compound & symmetry & system & theory & calculated widest gap near the Fermi level [eV] & calculated gap between filled and empty levels [eV] \\
\hline
CsGaSe$_2$ & C2, No. 5 & $\mathrm{I_{Se}}$ defect (6-fold site), 1 in every 16 substituted & optPBE-vdW & 1.360 & 0.297 \\